Simulation summary

PBE+D3(BJ) gives YGdBr6 (C2) a harmonic mean of the directional hole effective masses of 1.010 m_e and a max. atomic spin moment ms of 6.765 Bohr magnetons. r2SCAN predicts that ordered In0.5Ga0.25Al0.25P(010) surface (Cm) (8.0 Å thick) has an EA of 4.0 eV. HSE06@PBE gives a (100) film of Al2O3 (about 12 Å thick, with Ga for the outermost Al) an EA of 3.0 eV. PBEsol gives RhPtO4 (Cmmm) a unit-cell parameter a of 6.343 Å, a lattice parameter b of 6.386 Å and a unit-cell parameter c of 3.128 Å. SevenNet-0 (machine-learned potential) gives the point defect O_i^0 in PdPtGe2 (Pmn21) (relative to the pure elements, supercell of 32 atoms) an E_form of 0.0 eV. PBEsol gives AlGaInAs3(010) surface (Cm) (8.3 Å thick) an EA of 3.9 eV. PBEsol gives In3NAs2(100) surface (I-4m2) (4.1 Å thick) an E_vac − E_VBM of 4.7 eV. r2SCAN predicts that L11 NiCu(11-20) surface (R-3m) (5.0 Å thick) has a computed bandgap of 0.0 eV. PBEsol gives TiMo5 (P2/m) a unit-cell parameter a of 2.735 Å, a lattice parameter b of 4.410 Å, a unit-cell parameter c of 7.616 Å, a ρ_calc of 9.539 g cm⁻³, an average nearest-neighbor distance ⟨dNN⟩ of 2.683 Å and a conventional unit cell angle β of 90.39 deg. PBEsol0 predicts that the point defect Sn_In (next to 1 As and 3 P) in AlIn2PAs2 (P3m1) (1/8 substitution) has a computed largest Eg near the Fermi energy of 0.613 eV and a computed HOMO-LUMO energy gap ΔEHL of 0.000 eV. GFN1-xTB (tight binding) predicts that ordered Si0.5Sn0.375Ge0.125 (Pm) has a bulk elastic modulus of 67 GPa. MACE-MPA-0 (machine-learned potential) predicts that a neutral N vacancy (site 1 of 4) in Al2TaNbN4O2 (P1) (30-atom cell, from the pure elements) has an E_form of 3.8 eV.